optB88-vdW//rev-vdW-DF2 run on Rh(acac)3 adsorbed on Rh(211) precovered with 5.6 NH per nm², 1.78 nm² cell, acac: acetylacetonate (remark: the same calculation in rev-vdW-DF2 missed its lab check on clean surfaces) finished: adsorption energy (negative if bound) = -1.69 eV